{"compound": "surface-hydroxylated m-HfO₂(1̄11) (2.3 OH_t and 2.3 OH_br per nm²)", "system": "Ta atom (bonded to 5 F, and to 2 O of the surface) of intact adsorbed TaF5, 0.76 nm⁻² coverage", "method": "r2SCAN+rVV10", "remark": "partly dissociated, with a bond stretched by over 18%; a bond of the surface opens", "minimum Ta–F bond length [Å]": 1.87, "Ta-F bond length (max) [Å]": 2.19, "shortest Ta–O bond length to the surface [Å]": 2.01, "distance from Ta to the farthest surface O atom bonded to it [Å]": 2.03, "height above the topmost non-hydrogen atom of the adsorbate-free surface [Å]": 0.8}